Computed values

Formula	Symmetry	Case	Method	Result
KLiZnTe2	I-4m2	(100) surface, 17.3 Å film	r²SCAN	average distance from each atom to its closest neighbor 2.838 angstrom; height difference between the highest and lowest nuclei in the film 16.97 angstrom; shortest nearest-neighbor distance 2.545 angstrom
Ga1 N1 Zr3	Cmcm	(110) surface plane, 12.9 Å thick	r²SCAN	average distance from each atom to its closest neighbor 2.330 angstrom; height difference between the highest and lowest nuclei in the film 11.76 angstrom; shortest nearest-neighbor distance 2.067 angstrom
La3AuGa3Ge2	P-62m	(10-10) surface, 6.3 Å film	r²SCAN	average distance from each atom to its closest neighbor 2.782 angstrom; height difference between the highest and lowest nuclei in the film 5.202 angstrom; shortest nearest-neighbor distance 2.587 angstrom
Co3 Mn1	P-6m2	(11-20) surface plane, 3.7 Å thick	PBEsol	average distance from each atom to its closest neighbor 2.357 angstrom; height difference between the highest and lowest nuclei in the film 2.984 angstrom; shortest nearest-neighbor distance 2.306 angstrom
Bi2 Ca2 S1 Sr2	I4/mmm	(100) surface plane, 5.2 Å thick	r²SCAN	average distance from each atom to its closest neighbor 2.981 angstrom; height difference between the highest and lowest nuclei in the film 3.495 angstrom; shortest nearest-neighbor distance 2.664 angstrom
In2 Pd8 Zn1	-	(110) thin film, approximately 12 Å thick, indexed in the ordered unit cell, with Tl on the outermost In sites	PBEsol	average distance from each atom to its closest neighbor 2.656 angstrom; thickness between the outermost atoms 10.90 angstrom; nearest-neighbour distance from a substitution site to the rest of the slab 2.735 angstrom
Ag2GeTe3	Cmc21	(110) surface, 19.8 Å film	HSE06	average distance from each atom to its closest neighbor 2.627 angstrom; height difference between the highest and lowest nuclei in the film 18.51 angstrom; shortest nearest-neighbor distance 2.484 angstrom
Au1 Pd2 Zn6	P-62m	(10-10) surface plane, 6.4 Å thick	r²SCAN	average distance from each atom to its closest neighbor 2.601 angstrom; height difference between the highest and lowest nuclei in the film 4.794 angstrom; shortest nearest-neighbor distance 2.520 angstrom